Simulation summary

With PBEsol+DMFT, we obtain for C on the B site in tetragonal YMn2B2 (No. 139) (1 in 10) a largest lasting magnetic moment of any d shell in the paramagnetic regime of 1.102 μB and a highest instantaneous on-site magnetic moment of the d electrons of 2.207 μB. With PBEsol+DMFT, we obtain for orthorhombic ErMnO3 a largest lasting magnetic moment of any d shell in the paramagnetic regime of 3.778 μB and a highest instantaneous on-site magnetic moment of the d electrons of 3.920 μB. Calculations on tetragonal Mn2CoZn(110) surface (No. 99) (6.0 Å film) with PBEsol+DMFT yield a largest lasting magnetic moment of any d shell in the paramagnetic regime of 3.487 μB and a highest instantaneous on-site magnetic moment of the d electrons of 3.630 μB. With PBEsol+DMFT, we obtain for H on the O site (3-fold site) in rhombohedral NaNiAsO4 (No. 148) (1 in 24) a largest lasting magnetic moment of any d shell in the paramagnetic regime of 1.869 μB and a highest instantaneous on-site magnetic moment of the d electrons of 1.904 μB. Calculations on monoclinic FeB2O4 (No. 15) with PBEsol+DMFT (remark: not the ground state) yield a largest lasting magnetic moment of any d shell in the paramagnetic regime of 3.875 μB and a highest instantaneous on-site magnetic moment of the d electrons of 3.891 μB. Calculations on tetragonal CrMnPd6 (No. 123) with PBEsol+DMFT yield a largest lasting magnetic moment of any d shell in the paramagnetic regime of 4.212 μB and a highest instantaneous on-site magnetic moment of the d electrons of 4.321 μB. Calculations on the neutral F vacancy in tetragonal K2AgCuF6 (No. 139) (30-atom cell) with PBEsol+DMFT yield a largest lasting magnetic moment of any d shell in the paramagnetic regime of 0.897 μB and a highest instantaneous on-site magnetic moment of the d electrons of 0.991 μB. With PBEsol+DMFT, we obtain for a neutral V vacancy in VSnS3Te (P3m1) (24-atom cell) a largest lasting magnetic moment of any d shell in the paramagnetic regime of 0.859 μB and a highest instantaneous on-site magnetic moment of the d electrons of 1.938 μB.